## tetragonal InGa₅ in P4/mmm
r²SCAN results
ρλ product along the least favorable axis: 7.90 ×10⁻¹⁶ Ω m²

## Sc4RhZn2In in R-3m
r²SCAN results
ρλ product along the least favorable axis: 19.3 ×10⁻¹⁶ Ω m²

## ScMgPt in Pnma
r²SCAN results
ρλ product along the least favorable axis: 32.1 ×10⁻¹⁶ Ω m²

## monoclinic CuMnSe₄ in P2₁/c
r²SCAN results
ρλ product along the least favorable axis: 33.0 ×10⁻¹⁶ Ω m²
transport spin polarisation: 70 %

## rhombohedral Ba₂Pd₆InP in R3̄m
r²SCAN results
ρλ product along the least favorable axis: 381 ×10⁻¹⁶ Ω m²

## orthorhombic NbRuRhAu in Pmmm
r²SCAN results
ρλ product along the least favorable axis: 15.6 ×10⁻¹⁶ Ω m²
transport spin polarisation: -15 %

## TaNbSn4 in I4/mcm
r²SCAN results
ρλ product along the least favorable axis: 23.1 ×10⁻¹⁶ Ω m²
transport spin polarisation: 17 %

## orthorhombic Mg₁₄NiZn in Amm2
r²SCAN results
ρλ product along the least favorable axis: 16.1 ×10⁻¹⁶ Ω m²

## hexagonal LaNi₄Al in P6̄m2
r²SCAN results
ρλ product along the least favorable axis: 22.1 ×10⁻¹⁶ Ω m²

## Cs3K(O2)3 in R-3c
r²SCAN results
ρλ product along the least favorable axis: 151 ×10⁻¹⁶ Ω m²
transport spin polarisation: -100 %

## ZrTi2Co2 in Cmc21
r²SCAN results
ρλ product along the least favorable axis: 26.9 ×10⁻¹⁶ Ω m²

## orthorhombic CaAg₅Zn₂ in Immm
r²SCAN results
ρλ product along the least favorable axis: 14.7 ×10⁻¹⁶ Ω m²

## tetragonal MgNbCo₂ in P4/mmm
r²SCAN results
ρλ product along the least favorable axis: 52.0 ×10⁻¹⁶ Ω m²

## Mg9Ag11In4 in Cmmm
r²SCAN results
ρλ product along the least favorable axis: 20.2 ×10⁻¹⁶ Ω m²

## tetragonal Ni₅InSe in P4/mmm
r²SCAN results
ρλ product along the least favorable axis: 17.0 ×10⁻¹⁶ Ω m²

## orthorhombic Sr₂Pd₂Sn in Fdd2
r²SCAN results
ρλ product along the least favorable axis: 275 ×10⁻¹⁶ Ω m²